Calculated properties

compound & space group & system & method & remark & hole eff. mass (directional harmonic avg.) [m_e] \\
\hline
Cd2PI & R3m & - & r2SCAN+rVV10 & - & 0.162 \\
Sr2InVO6 & Fm-3m, cubic & on the lattice of Sr2InTaO6 & DFT (PBE) & doubtful & 1.302 \\
Al4Te2SeS & P3m1, trigonal & - & PBE+D3(BJ) & - & 0.387 \\
Mg3STe2 & P-3m1, trigonal & - & WC & - & 0.323 \\